Simulation summary

Task: estimate the WC result for trigonal Ag$_{2}$Pt$_{3}$Mg (space group P$\bar{3}$m1).
Answer: theoretical band gap E$_{g}$ 0.00 eV